When SnZnSSe [P4/mmm, tetragonal] is calculated with PBEsol, the enthalpy of formation is -0.39 eV atom⁻¹.

We ran rSCAN on niobium phosphide [P63/mmc, hexagonal] (remark: doubtful: it includes the strain energy of another functional's geometry) and found that its enthalpy of formation is -0.89 eV atom⁻¹.

When Li2InSb [P4/mmm, tetragonal] is calculated with revPBE (remark: doubtful: it includes the strain energy of another functional's geometry), the enthalpy of formation is -0.32 eV atom⁻¹.

When LiCrS2 [C2/m, monoclinic] is calculated with MACE-MPA-0 (machine-learned potential), the enthalpy of formation is -0.99 eV atom⁻¹.

We ran MACE-MPA-0 (machine-learned potential) on Nb4VC2N3 [P-6m2, hexagonal] and found that its enthalpy of formation is -0.69 eV atom⁻¹.

We ran MACE-MPA-0 (machine-learned potential) on CdSn3O4 [P4mm, tetragonal] (remark: doubtful: it includes the strain energy of another functional's geometry) and found that its enthalpy of formation is -1.26 eV atom⁻¹.

When ordered Al0.75In1.25O3 [P1, triclinic] is calculated with PBE, the enthalpy of formation is -2.03 eV atom⁻¹.

We ran MACE-MPA-0 (machine-learned potential) on LaIr3B2 [P6/mmm] and found that its enthalpy of formation is -0.65 eV atom⁻¹.

When In2PSb [P-4m2] is calculated with RPBE (remark: doubtful: it includes the strain energy of another functional's geometry), the enthalpy of formation is -0.15 eV atom⁻¹.

When ordered W0.25Mo0.75O3 [Pm, monoclinic] is calculated with LDA, the enthalpy of formation is -2.27 eV atom⁻¹.

We ran PET-OMat-S (machine-learned potential) on TaNbS2Se2 [P-6m2, hexagonal] (remark: doubtful: it includes the strain energy of another functional's geometry) and found that its enthalpy of formation is -0.89 eV atom⁻¹.

When W5Mo [Cmmm, orthorhombic] is calculated with MACE-MPA-0 (machine-learned potential), the enthalpy of formation is 0.00 eV atom⁻¹.

When PdPt3 [Fm-3m, cubic] is calculated with PBEsol, the enthalpy of formation is 0.08 eV atom⁻¹.

When K3GaP2 [C2/c] is calculated with PBE+D3(BJ) (remark: doubtful: it includes the strain energy of another functional's geometry), the enthalpy of formation is -0.38 eV atom⁻¹.

We ran PBEsol on CaZn2N2 [P-3m1] and found that its enthalpy of formation is -0.50 eV atom⁻¹.

When tungsten trisulfide [P4/ncc, tetragonal] is calculated with SevenNet-l3i5 (machine-learned potential) (remark: doubtful: it includes the strain energy of another functional's geometry), the enthalpy of formation is -0.13 eV atom⁻¹.